Simulation summary

Within DFT (PBE), MoTaTe4 (No. 10) is found to have a mean density of states in a window of roughly ±0.2 eV centred on EF of 0.555 states/eV per atom.
FeLa2O6Sc (No. 123) was studied in TPSS, where its mean density of states in a window of roughly ±0.2 eV centred on EF equals 0.417 states/eV per atom and its spin polarisation near the Fermi level equals -79.44 %.
Within DFT (PBEsol), FeIr3Ni3Pt (No. 115) is found to have a mean density of states in a window of roughly ±0.2 eV centred on EF of 1.164 states/eV per atom, a spin polarisation near the Fermi level of 3.99 % and a largest local spin magnetic moment μ_spin of 2.447 Bohr magnetons.
Within AM05, NiPdSi (No. 189) is found to have a mean density of states in a window of roughly ±0.2 eV centred on EF of 0.245 states/eV per atom.
Within revPBE, iridium(IV) selenide (No. 136) is found to have a mean density of states in a window of roughly ±0.2 eV centred on EF of 1.203 states/eV per atom.
Within PBE+U, AlFeLa2O6 (No. 123) (external pressure of 20 GPa) is found to have a mean density of states in a window of roughly ±0.2 eV centred on EF of 0.043 states/eV per atom and a spin polarisation near the Fermi level of -9.59 %.
Within PW91, BiP3Se2Te4 (No. 44) (external pressure of 4 GPa) is found to have a mean density of states in a window of roughly ±0.2 eV centred on EF of 0.531 states/eV per atom.
Within DFT (PBE), HfSiTa (No. 46) is found to have a mean density of states in a window of roughly ±0.2 eV centred on EF of 0.552 states/eV per atom.
Within rVV10, WTiS2Te2 (P3m1) is found to have a mean density of states in a window of roughly ±0.2 eV centred on EF of 0.431 states/eV per atom.
Within r2SCAN meta-GGA, rock-salt aluminium arsenide is found to have a mean density of states in a window of roughly ±0.2 eV centred on EF of 0.353 states/eV per atom, a mean Fermi velocity ⟨vF⟩ of 7.337 10⁵ m/s and a relative energy vs. the sphalerite-type polymorph of 368.8 meV atom⁻¹.
Within BLYP, NbSi4W3 (No. 25) is found to have a mean density of states in a window of roughly ±0.2 eV centred on EF of 0.419 states/eV per atom.
Within MS2, CuSbS2 (R-3m) is found to have a mean density of states in a window of roughly ±0.2 eV centred on EF of 0.142 states/eV per atom.
Within PW91, NiPd (No. 166) is found to have a mean density of states in a window of roughly ±0.2 eV centred on EF of 1.484 states/eV per atom, a mean Fermi velocity ⟨vF⟩ of 3.054 10⁵ m/s, a spin polarisation near the Fermi level of -75.09 % and a largest local spin magnetic moment μ_spin of 0.823 Bohr magnetons.
Within DFT-LDA, BaCs (No. 12) (+1% [010] uniaxial strain) is found to have a mean density of states in a window of roughly ±0.2 eV centred on EF of 1.446 states/eV per atom.
CoPd2PtSi4 (No. 6) was studied in DFT (PBE), where its mean density of states in a window of roughly ±0.2 eV centred on EF equals 0.244 states/eV per atom.
Cu6Pt (No. 166) (-3% biaxial strain parallel to (0001), zero out-of-plane strain) was studied in DFT (PBEsol), where its mean density of states in a window of roughly ±0.2 eV centred on EF equals 0.311 states/eV per atom, its E(ε) − E(0) equals 34.52 meV atom⁻¹ and its direction-averaged in-plane stress σip (positive for tension) equals -16.27 GPa.
Within rev-vdW-DF2, HfReS3Se (No. 156) (+3% [1-100]/[0001] shear strain) is found to have a mean density of states in a window of roughly ±0.2 eV centred on EF of 0.456 states/eV per atom.
Within DFT (PBEsol), CsCl-type RuV is found to have a mean density of states in a window of roughly ±0.2 eV centred on EF of 1.549 states/eV per atom, a mean Fermi velocity ⟨vF⟩ of 3.111 10⁵ m/s, a Drude plasma energy ħω_p averaged over directions of 6.010 eV and a bulk resistivity × MFP, directional mean of 5.051 10⁻¹⁶ Ω m².
NbO6Pb2Ti (No. 123) ((001)-plane biaxial strain: -2.25%) was studied in DFT (PBE), where its mean density of states in a window of roughly ±0.2 eV centred on EF equals 0.245 states/eV per atom, its E(ε) − E(0) equals 15.24 meV atom⁻¹ and its direction-averaged in-plane stress σip (positive for tension) equals -8.413 GPa.
simple cubic Bi (Pm-3m) was studied in r2SCAN meta-GGA, where its mean density of states in a window of roughly ±0.2 eV centred on EF equals 0.536 states/eV per atom, its mean Fermi velocity ⟨vF⟩ equals 17.59 10⁵ m/s, its VRH shear modulus G equals 19.46 GPa, its VRH-averaged elastic modulus E equals 51.74 GPa, its elastic tensor component C11 equals 129.5 GPa and its elastic tensor component C12 equals 11.16 GPa. Experiment gives Bi (R-3m) a shear modulus of 12 GPa (cast). Experiment gives Bi (rhombohedral, R-3m) a Young's modulus of 32 GPa.
CPbSiSn (No. 25) (-1% [010] uniaxial strain) was studied in rev-vdW-DF2, where its mean density of states in a window of roughly ±0.2 eV centred on EF equals 0.266 states/eV per atom, its mean Fermi velocity ⟨vF⟩ equals 8.931 10⁵ m/s and its uniaxial stress (tension positive) equals -0.908 GPa.
RuNiSnSi (Pmn21) (+2.4% biaxial strain in the (100) plane) was studied in r2SCAN meta-GGA, where its mean density of states in a window of roughly ±0.2 eV centred on EF equals 0.450 states/eV per atom.
CoRu2 (No. 189) was studied in DFT (PBEsol), where its mean density of states in a window of roughly ±0.2 eV centred on EF equals 1.186 states/eV per atom, its Drude plasma energy ħω_p averaged over directions equals 4.665 eV, its Drude ħω_p (ab-plane component) equals 4.210 eV, its free-carrier plasma energy in the c direction equals 5.463 eV, its bulk resistivity × MFP, directional mean equals 7.838 10⁻¹⁶ Ω m² and its bulk resistivity × MFP, basal plane equals 9.775 10⁻¹⁶ Ω m².
Within DFT-LDA, GaIMnSe2 (No. 10) (remark: not the ground state) is found to have a mean density of states in a window of roughly ±0.2 eV centred on EF of 0.417 states/eV per atom, a spin polarisation near the Fermi level of -7.89 % and a largest local spin magnetic moment μ_spin of 4.011 Bohr magnetons.